tetragonal VMg4O5(001) surface (space group I4/m), film thickness 6.4 Å | r2SCAN (remark: not the ground state) | valence band maximum below the vacuum level 1.90 eV
SrUO4 (space group R-3m), (11-20) surface, 7.8 Å film | HISS | valence band maximum below the vacuum level 6.12 eV
rocksalt AgCl(001) surface (space group Fm-3m), film thickness 8.2 Å | r2SCAN | valence band maximum below the vacuum level 5.68 eV; vs observed: AgCl (Fm-3m): ionisation energy 6 eV (photoemission threshold)
hexagonal BiAgBa(11-20) surface (space group P-6m2), film thickness 4.9 Å | r2SCAN | valence band maximum below the vacuum level 3.20 eV
orthorhombic IrPTe(010) surface (space group Pca2_1), film thickness 6.1 Å | HSE06 | valence band maximum below the vacuum level 5.57 eV
monoclinic GaIn5TeSe5 (space group Cm), free-standing 2D crystal, 2-layer slab | LDA (remark: doubtful) | valence band maximum below the vacuum level 5.56 eV
Al4AsSb3 (space group P3m1), (11-20) surface, 8.5 Å film | HSE06 | valence band maximum below the vacuum level 5.51 eV
tetragonal Ga2MgSiN4(100) surface (space group I-42m), film thickness 11.4 Å | r2SCAN | valence band maximum below the vacuum level 6.09 eV